Computed values

DFT-PBEsol run on cubic Cu (Fm-3m, cubic), Sb impurity on the (111) surface, unreconstructed, with the A step (close-packed, with a square microfacet), on the vicinal (557) surface with terraces 12.4 Å wide, one Sb per 7.6 Å of step, with Sb as an adatom on the terrace, in an fcc hollow (remark: converged only to about 0.04 eV) finished: work-function shift Δφ with respect to the clean surface = -0.03 eV
DFT-PBEsol run on Co (Fm-3m), solute Al on the (111) surface, unreconstructed, with the B step (close-packed, with a triangular microfacet), on the vicinal (332) surface with terraces 11.3 Å wide, one Al per 7.3 Å of step, with Al as an adatom on the terrace, in an fcc hollow (remark: converged only to about 0.04 eV) finished: work-function shift Δφ with respect to the clean surface = -0.46 eV